Q: What does rev-vdW-DF2 give for *PFO → *PF + *O over Pt(111)?
A: The breaking O-P bond distance at the TS is 2.26 Å, the TS imaginary mode frequency with a frozen slab (absolute value) is 231 cm-1, the net Bader charge of the adsorbate at the transition state is -0.12 e and the E_ZPE(TS) − E_ZPE(IS) is -0.04 eV.